{"formula": "Sr2TaNbO7", "sg": "Cm, No. 8", "xc": "r2SCAN-L", "volume [Å³ per atom]": 17.9}
{"formula": "ZrMo2O8 (zirconium molybdate)", "sg": "C2/m, No. 12", "case": "under +2.25% shear between [100] and [010]", "xc": "r2SCAN+D3(BJ)", "lowest optical phonon at the zone centre (negative if imaginary) [cm⁻¹]": 70.77}
{"formula": "SrGa2B2O7", "sg": "R32, No. 155", "xc": "WC", "remark": "doubtful: it includes the strain energy of another functional's geometry", "formation energy [eV per atom]": -2.31}
{"formula": "Y2PtAl", "sg": "Amm2", "xc": "PET-MAD-S 1.6 (machine-learned potential)", "lowest optical phonon at the zone centre (negative if imaginary) [cm⁻¹]": 88.18}
{"formula": "ordered Ge0.125Si0.875", "sg": "P-4m2, No. 115", "case": "uniaxial [001] strain of -3%", "xc": "GGA-PBEsol", "volume [Å³ per atom]": 20.1}
{"formula": "HfTe2", "sg": "P63mc", "case": "+2% biaxial strain in the (0001) plane", "xc": "rVV10", "density of states within about 0.2 eV of the Fermi level [states/eV per atom]": 0.240, "energy relative to the unstrained cell [meV/atom]": 6.232, "mean in-plane stress, positive in tension [GPa]": 1.503}
{"formula": "Zr3S3SeTe2", "sg": "Cm, No. 8", "case": "under biaxial strain of +3% in the (001) plane, other dimensions fixed", "xc": "LDA", "density of states within about 0.2 eV of the Fermi level [states/eV per atom]": 0.503}
{"formula": "ZrVRu2", "sg": "Fm-3m", "xc": "r²SCAN", "electron-phonon coupling constant λ": 0.768, "electrons' mean free path at 300 K [nm]": 2.273}